KAuCl₃ (space group I4/m) by r2SCAN+rVV10 with independent particles and HSE06's gap (remark: on HSE06's gap) => maximum theoretical power conversion efficiency (PCE) of a solar absorber layer 30 nm thick 16.2 %, linear absorption coefficient at a wavelength of 589 nm 30.81 per μm